## CsKHfF6 (P3m1), +2.4% biaxial strain in the (0001) plane
DFT (PBE) results
elastic strain energy: 2.981 meV per atom
average in-plane stress (tensile positive): 0.987 GPa

## lithium silver fluoride LiAgF2 (R-3m, rhombohedral), [1-100] axis strained uniaxially by -1%
MACE-MPA-0 (machine-learned potential) results
elastic strain energy: 0.312 meV per atom
stress along the uniaxial loading direction (positive for tension): -0.794 GPa

## CaAgZn intermetallic (C2/m, monoclinic), (001) in-plane biaxial strain of +0.75%
PET-OMAD-S (machine-learned potential) results
elastic strain energy: 0.631 meV per atom
average in-plane stress (tensile positive): 0.634 GPa

## LaCuOSe (P4/nmm, tetragonal), (110) in-plane biaxial strain of -2%
MACE-MPA-0 (machine-learned potential) results
elastic strain energy: 5.614 meV per atom
average in-plane stress (tensile positive): -2.472 GPa

## gray As (R-3m, rhombohedral), [1-100] axis strained uniaxially by -2.4%
SevenNet-l3i5+D3(BJ) (machine-learned potential) results
elastic strain energy: 2.747 meV per atom
stress along the uniaxial loading direction (positive for tension): -1.671 GPa

## platinum titanium silicide Pt6TiSi2 (P-6, hexagonal), (0001) in-plane biaxial strain of -3%
PET-OMat-S (machine-learned potential) results
elastic strain energy: 15.50 meV per atom
average in-plane stress (tensile positive): -5.420 GPa

## CaCu5-type YCu5 (P6/mmm, hexagonal), (0001) in-plane biaxial strain of -0.5%
PET-OMat-S (machine-learned potential) results
elastic strain energy: 0.397 meV per atom
average in-plane stress (tensile positive): -0.876 GPa

## KNbO2S (P4mm, tetragonal), (001) in-plane biaxial strain of +1.5%
DFT (PBE) results
elastic strain energy: 4.636 meV per atom
average in-plane stress (tensile positive): 2.678 GPa

## In2Ga3P3As2 (Cm), -2.25% biaxial strain in the (100) plane
PET-OMAD-S+D3(BJ) (machine-learned potential) results
elastic strain energy: 9.827 meV per atom
average in-plane stress (tensile positive): -3.138 GPa

## zinc-blende GaAs (F-43m, cubic), under +4.5% shear between [110] and [001]
MACE-MPA-0 (machine-learned potential) results
elastic strain energy: 6.831 meV per atom
τ: 2.053 GPa

## CoNiCu2 intermetallic (Imm2, orthorhombic), [001] axis strained uniaxially by +3%
SevenNet-0 (machine-learned potential) results
elastic strain energy: 4.832 meV per atom
stress along the uniaxial loading direction (positive for tension): 4.567 GPa

## K2SiF6 (Fm-3m, cubic), (111) in-plane biaxial strain of +1%
DFT (LDA) results
elastic strain energy: 0.086 meV per atom
average in-plane stress (tensile positive): 0.526 GPa

## Li6SiWTe8 (P-42m, tetragonal), (001) in-plane biaxial strain of +1.6%
DFT (PBE) results
elastic strain energy: 0.972 meV per atom
average in-plane stress (tensile positive): 0.263 GPa

## SrPbTi2O6 (I-42m), +3% uniaxial strain along [001], other dimensions held
SevenNet-l3i5+D3(BJ) (machine-learned potential) results
elastic strain energy: 9.492 meV per atom
stress along the uniaxial loading direction (positive for tension): 7.963 GPa

## titanium tantalum niobium nitride TiTaNbN3 (Imm2, orthorhombic), under +1.2% shear between [010] and [100]
PET-OMat-S (machine-learned potential) results
elastic strain energy: 0.378 meV per atom
τ: 0.992 GPa

## ordered AlP0.25As0.5Sb0.25 (Pmm2, orthorhombic), (001) in-plane biaxial strain of +3%
GFN1-xTB (tight binding) results
elastic strain energy: 9.019 meV per atom
average in-plane stress (tensile positive): 2.043 GPa

## strontium titanium tin oxide Sr2TiSnO6 (Fm-3m, cubic), [110] axis strained uniaxially by -2.4%
PET-OMat-S (machine-learned potential) results
elastic strain energy: 5.433 meV per atom
stress along the uniaxial loading direction (positive for tension): -5.581 GPa

## potassium lanthanum tin oxide KLaSn2O6 (P4/mmm, tetragonal), (001) in-plane biaxial strain of +2%
SevenNet-l3i5 (machine-learned potential) results
elastic strain energy: 9.612 meV per atom
average in-plane stress (tensile positive): 5.413 GPa

## GaAlP2 (P-4m2), +1% biaxial strain in the (001) plane
GFN1-xTB (tight binding) results
elastic strain energy: 1.395 meV per atom
average in-plane stress (tensile positive): 1.007 GPa

## tungsten titanium silicide WTi3Si4 (Pmm2, orthorhombic), [001] axis strained uniaxially by -1.5%
PET-MAD-S 1.6 (machine-learned potential) results
elastic strain energy: 1.196 meV per atom
stress along the uniaxial loading direction (positive for tension): -1.265 GPa

## α-MoO3 (Pnma), -1% uniaxial strain along [100]
rev-vdW-DF2 results
elastic strain energy: 0.270 meV per atom
stress along the uniaxial loading direction (positive for tension): -0.258 GPa

## gamma-GeTe (Pnma, orthorhombic), biaxially strained by +2% in the (001) plane, cell otherwise fixed
r2SCAN+rVV10 results
elastic strain energy: 4.260 meV per atom
average in-plane stress (tensile positive): 1.334 GPa

## lead bismuth tantalum oxide Pb2BiTaO6 (Amm2, orthorhombic), (001) in-plane biaxial strain of -0.5%
MACE-MPA-0 (machine-learned potential) results
elastic strain energy: 0.314 meV per atom
average in-plane stress (tensile positive): -0.576 GPa

## brookite (TiO2), (010) in-plane biaxial strain of +0.8%
DFT (PBE) results
elastic strain energy: 1.043 meV per atom
average in-plane stress (tensile positive): 2.082 GPa